Within r2SCAN, the (101) surface of Rh2TiAl in I4/mmm (ending in half a plane of Rh over Ti and, on the other side, ending in half a plane of Rh over Al) is found to have a mean surface energy of 2.44 J/m² and a mean tensile surface stress averaged over directions of 2.4 N/m.
the Cu3Mn(100) surface in Pm-3m, No. 221 (outermost layer 2 Cu, subsurface MnCu and, on the other side, outermost layer MnCu, subsurface 2 Cu) was studied in r2SCAN, where its mean surface energy equals 1.57 J/m² and its mean tensile surface stress averaged over directions equals 1.3 N/m.
Within r²SCAN+rVV10, the ordered Cd0.5Zn0.5Te(11-3) surface in Cm, No. 8 (outermost layer CdZnTe2, subsurface CdZnTe2) is found to have a mean surface energy of 0.40 J/m² and a mean tensile surface stress averaged over directions of 0.2 N/m.
the Zr3HfN(001) surface in Pmn2_1, No. 31 (outermost layer a half layer of N, subsurface HfZr3) was studied in r2SCAN, where its mean surface energy equals 2.09 J/m² and its mean tensile surface stress averaged over directions equals 1.2 N/m.
Within r2SCAN, the (010) surface of TiNb4In in Cmmm (ending in TiIn over Nb and, on the other side, ending in Nb over Nb and Nb) is found to have a mean surface energy of 1.74 J/m² and a mean tensile surface stress averaged over directions of 2.3 N/m.
the Cu2Pd3Ba(10-11) surface in P6/mmm, No. 191 (outermost layer Cu, subsurface Pd and, on the other side, outermost layer BaPd2, subsurface Cu) was studied in r2SCAN, where its mean surface energy equals 1.34 J/m² and its mean tensile surface stress averaged over directions equals 1.0 N/m.
the ordered CuIn0.5Ga0.5S2(101) surface in I-4, No. 82 (outermost layer Cu, subsurface S and Cu and, on the other side, outermost layer S, subsurface Ga) was studied in r2SCAN, where its mean surface energy equals 0.53 J/m² and its mean tensile surface stress averaged over directions equals 0.0 N/m.
The (0001) surface of C14 Laves phase NbFe2 in P63/mmc (ending in Nb over Fe and, on the other side, ending in 3 Fe over Nb) was studied in r2SCAN, where its mean surface energy equals 2.66 J/m² and its mean tensile surface stress averaged over directions equals 1.4 N/m.
Within r²SCAN+U, the (110) facet of manganese tetrafluoride (MnF4) in I4_1/a, No. 88 (outermost layer a half layer of F, subsurface a half layer of F, F and F and, on the other side, outermost layer 2 F, subsurface a half layer of F, a half layer of F and 2 Mn) is found to have a mean surface energy of 0.38 J/m², a filled surface states above valence top of 0.92 eV and a mean tensile surface stress averaged over directions of 0.2 N/m.
Within r2SCAN, the PdLi3(100) surface in Fm-3m, No. 225 (outermost layer LiPd, subsurface 2 Li and, on the other side, outermost layer 2 Li, subsurface LiPd) is found to have a mean surface energy of 0.75 J/m² and a mean tensile surface stress averaged over directions of 0.9 N/m.
Within r2SCAN, the (10-11) surface of LiVS2 in P-3m1 (ending in Li over S and, on the other side, ending in S over V) is found to have a mean surface energy of 0.70 J/m² and a mean tensile surface stress averaged over directions of 0.3 N/m.
Within r2SCAN, the PtIrSc2(001) surface in P4/mmm, No. 123 (outermost layer Sc, subsurface Ir and, on the other side, outermost layer Pt, subsurface Sc) is found to have a mean surface energy of 2.09 J/m² and a mean tensile surface stress averaged over directions of 1.3 N/m.
Within r2SCAN, the L12 Pt3Fe(100) surface in Pm-3m, No. 221 (outermost layer 2 Pt, subsurface FePt and, on the other side, outermost layer FePt, subsurface 2 Pt) is found to have a mean surface energy of 2.24 J/m² and a mean tensile surface stress averaged over directions of 2.9 N/m.
the Ir5RhW2(001) surface in Amm2, No. 38 (outermost layer 2 Ir, subsurface WRh and, on the other side, outermost layer 2 Ir, subsurface WIr) was studied in r2SCAN, where its mean surface energy equals 3.03 J/m² and its mean tensile surface stress averaged over directions equals 3.5 N/m.
Within r2SCAN, the In6Y11Ge4(101) surface in I4/mmm, No. 139 (outermost layer Y, subsurface Ge and, on the other side, outermost layer YGe, subsurface 2 Y) is found to have a mean surface energy of 1.27 J/m² and a mean tensile surface stress averaged over directions of 0.8 N/m.
the In3Ru(100) surface in P4_2/mnm, No. 136 (outermost layer 2 In, subsurface RuIn2 and, on the other side, outermost layer RuIn2, subsurface RuIn2) was studied in r2SCAN, where its mean surface energy equals 1.31 J/m² and its mean tensile surface stress averaged over directions equals 1.0 N/m.